r²SCAN+rVV10 run on β-Ga2O3 (010) surface without adsorbates, C atom (bonded to H and 2 C; one of 3 alike) of intact adsorbed pyridine, coverage 0.73 per nm² (remark: the surface is metastable, as it has a lower form) finished: bond length C-H = 1.08 Å, shortest bond length C-C = 1.38 Å, longest bond length C-C = 1.39 Å, height above the adsorbate-free surface's top heavy atom = 2.7 Å
HSE06 on r²SCAN geometries run on amorphous In2O3, In atom (bonded to 6 O; 2.85 Å from the defect) at interstitial H (charge -1; as a hydroxyl; nearest metals In at 2.5 Å, In at 2.7 Å, In at 2.8 Å, In at 2.9 Å and In at 2.9 Å) (remark: such values missed their lab check, which had only other elements; a learned potential made the glass; it may ionize in a larger cell; metals trap two of the electrons, and in HSE06 such forms are almost never as stable as charge +1; includes a lasting rearrangement of the glass; the sign means little, as η is near 1) finished: quadrupole coupling C_Q of ¹¹⁵In = -94 MHz
detailed balance with unit sticking on r²SCAN+rVV10//rev-vdW-DF2 run on CH3F adsorbed on the Al-terminated NiAl(100) surface (remark: the same calculation in rev-vdW-DF2 missed its lab check on binding energies) finished: log10 of the desorption rate constant in s⁻¹ (200 °C) = 9.9, log10 of the desorption rate constant in s⁻¹ (300 °C) = 10.7, log10 of the desorption rate constant in s⁻¹ (400 °C) = 11.2
r²SCAN+rVV10 run on aminated monoclinic HfO2(001) bearing 3.8 μ-NH2 and 3.8 μ-OH per nm², band of the antisymmetric deformation of CH3 bonded to Si (6 modes per cell) at the reacting site after the step N-H* + SiMe3(NMe2) → N-SiMe3* + HNMe2, 1.1 nm² cell (remark: such values missed their lab check in r2SCAN+rVV10; the product may have lower forms) finished: harmonic wavenumber of the band's lowest mode = 1431 cm-1, harmonic wavenumber of the band's highest mode = 1462 cm-1